Simulation summary

amorphous SiO₂ bearing F, in a rearranged configuration, one impact of a neutral 25 eV Xe atom, impacting along the normal, in-plane distances 0.56 Å from F (1.4 Å below the top) and 0.92 Å from Si (2.3 Å below the top), at 0 K, when the force on the projectile peaks by PBEsol on r2SCAN geometries (remark: not checked against measurements; one trajectory, not a mean; a learned potential made the glass) → potential energy (relative to the slab at rest and the projectile far away) 4.08 eV